First-principles data

## BaOCl (space group C2/m, monoclinic)
rev-vdW-DF2 results
remark: doubtful
effective mass of electrons: 1.31 m₀

## Fe2SrSiP (space group I4mm, tetragonal)
MACE-MPA-0 (machine-learned potential) results
incompressibility: 88 GPa

## In2ZrY2 (space group Immm, orthorhombic)
DFT (r2SCAN) results
V/N: 27.3 A^3/atom

## BeZn3S4 (space group P-43m)
DFT (PBEsol) results
C44: 54.21 GPa
Hill-averaged Poisson ratio: 0.293
longitudinal acoustic velocity (polycrystalline average): 5.942 km/s
speed of sound (shear waves, polycrystal): 3.214 km/s
θD from the mean sound velocity: 408.9 K

## ordered LaTe0.5S0.5 (space group R-3m, rhombohedral)
optB88-vdW results
formation enthalpy: -2.01 eV/atom

## Ta2Ti2Ir3Rh (space group Fmmm), on the lattice of Ta2Mn2Ir3Rh
DFT (r2SCAN) results
average nearest-neighbor distance: 2.716 Å
average nearest-neighbor distance at the 12-coordinate Ti site: 2.768 Å

## Ag (space group Fm-3m, cubic), +1.5% (111) biaxial strain
SCAN+rVV10 results
product of resistivity and electron mean free path in the ab plane: 8.681 10⁻¹⁶ Ω m²
out-of-plane (c-axis) ρλ product: 8.439 10⁻¹⁶ Ω m²

## RhTiAs (space group F-43m, cubic)
DFT (r2SCAN) results
effective mass of electrons: 0.62 m₀

## GaZr2P (space group Cmcm, orthorhombic)
DFT (PBEsol) results
V/N: 18.4 A^3/atom

## CaBaOS (space group P6_3mc, hexagonal)
DFT (PBEsol) results
V/N: 25.1 A^3/atom

## CaAgGaAl2 (space group I4mm)
hybrid DFT (HSE06) results
V/N: 20.2 A^3/atom

## WNb2B6 (space group R-3m, rhombohedral), with the lattice vectors of Mo2WB6
LDA (VWN) results
D(E) averaged from about 0.2 eV below to about 0.2 eV above EF: 0.396 states/eV per atom